Simulation summary

| Crystal | Space group | Case | Functional | Remark | Substitution energy [eV] |
|---|---|---|---|---|---|
| ordered Mg₀.₂₅Hg₀.₂₅Zn₀.₅S | I4̄2m, No. 121 | substitutional phosphorus on the sulfur site, sublattice concentration 1/16 | r2SCAN | - | 2.51 |
| Fe3Al2Si3 | P-1 | Se substituting for Si (11-fold site), 1 in 12 | r2SCAN | - | 2.31 |
| chalcopyrite CdGeP2 | I-42d | Na substituting for Cd, 1 in 10 | PBEsol | - | 1.02 |
| Ga₂Cu₂MgSr | C2/m, No. 12 | substitutional zinc on the magnesium site, sublattice concentration 1/4 | r2SCAN | - | 0.41 |
| inverse perovskite SnCa₃O | - | substitutional chlorine on the oxygen site, sublattice concentration 1/7 | SCAN+rVV10 | doubtful: it includes the strain energy of another functional's geometry | 4.11 |
| LiO₈ | P1̄, No. 2 | substitutional magnesium on the lithium site, sublattice concentration 1/4 | MACE-MPA-0 (machine-learned potential) | doubtful: it includes the strain energy of another functional's geometry | -0.93 |
| Ni₂Ge (dinickel germanide) | P6₃/mmc, No. 194 | substitutional platinum on the nickel site (14-fold site), sublattice concentration 1/24 | HSE06 | - | -0.19 |
| Al₃B₂P₄As | Cm, No. 8 | substitutional germanium on the aluminum site (next to 1 As and 3 P), sublattice concentration 1/21 | PET-MAD-S 1.6 (machine-learned potential) | doubtful: the cell isn't fully relaxed | 0.97 |
| MgSr₂TeO₆ | C2/m, No. 12 | substitutional lutetium on the strontium site, sublattice concentration 1/6 | PET-OMAD-S (machine-learned potential) | - | 1.50 |
| HfGeSe | P4/nmm | Br substituting for Se, 1 in 16 | r2SCAN | doubtful | 1.09 |
| Pt₇Mg | Fm3̄m, No. 225 | substitutional silver on the platinum site (next to 12 Pt), sublattice concentration 1/28 | OFR2 | doubtful: it includes the strain energy of another functional's geometry | 0.52 |
| TiS (titanium monosulphide) | P6̄m2, No. 187 | substitutional rhenium on the titanium site, sublattice concentration 1/18 | SCAN+rVV10 | doubtful: it includes the strain energy of another functional's geometry | 4.28 |
| Pb₆SSe₂Te₃ | P3m1, No. 156 | substitutional indium on the lead site (site 1 of 6), sublattice concentration 1/18 | r2SCAN+rVV10 | - | 0.66 |
| HgCu₂SiS₂Te₂ | C2, No. 5 | substitutional zinc on the copper site, sublattice concentration 1/8 | vdW-DF | doubtful: it includes the strain energy of another functional's geometry | -0.09 |
| Al₄NiCoIr₂ | P4/mmm, No. 123 | substitutional iron on the nickel site, sublattice concentration 1/4 | HSE06 | - | 1.42 |
| φ-AgIn2 | I4/mcm | Bi substituting for Ag, 1 in 8 | r2SCAN | - | 0.91 |